Simulation summary

| formula | symmetry | case | theory | remark | magnetic moment [μB/atom] |
|---|---|---|---|---|---|
| Co2U | Fd-3m | - | optB86b-vdW | - | 0.23 |
| Ti2ZrMoSe8 | P2/m | - | r²SCAN+rVV10 | - | 0.17 |
| monoclinic NiNaO2 | - | (001) in-plane biaxial strain of +1.5%, no out-of-plane cell relaxation | r²SCAN+rVV10 | - | 0.25 |
| Al3Ni2Cr | P4/mmm | under biaxial strain of -2% in the (001) plane | PBEsol | not the ground state | 0.00 |
| Al2Mn3Si | Cmmm | cell parameters taken from Mn3Al2Ge | LDA (VWN) | - | 1.04 |
| BaRuPtO6 | P312 | - | HSE06 | - | 0.22 |
| Fe13Ge3 | Pm-3m | - | HSE12s | - | 2.33 |
| CuRh5Mn2 | I4/mmm | at 16 GPa | r²SCAN-L | not the ground state | 0.00 |
| Zn2MnCaBaAs2O2 | I4mm | - | HSE06 | doubtful: the k-mesh, or the interpolation on it, may be too coarse | 0.55 |
| RuAu3F7 | Imm2 | - | r2SCAN | - | 0.23 |
| Mn3Co4Al | Cmmm | +2.25% biaxial strain in the (001) plane | GAM | - | 1.77 |
| VMnInCl6 | P312 | - | optB86b-vdW | - | 0.78 |